CaK3O8V2 in C2/m, monoclinic | HSE06 hybrid DFT | theoretical band gap: 2.6 eV
BeS5Sr2U in Cmc2_1, orthorhombic | HSE06 hybrid DFT | theoretical band gap: 1.9 eV